Calculated properties

Within transition-state theory on ωB97M-V//r2SCAN+rVV10, the reaction O-H* + O-AlCl2* → (O)2AlCl* + HCl (later ligand exchange; following O-H* + AlCl3 → O-AlCl2* + HCl; the grafted Al is bonded to one O and one OH of the surface) on Si(100)-(2×1) with one OH and one H per dimer, all OH on the same side of the dimer row (1.18 nm² cell) (remark: r2SCAN+rVV10 missed its lab check on barriers; the products lie above the transition state) is found to have a log k (base 10, s⁻¹), 100 °C of -1.0, a log k (base 10, s⁻¹), 200 °C of 1.9, a log k (base 10, s⁻¹), 300 °C of 3.8 and a log k (base 10, s⁻¹), 400 °C of 5.2.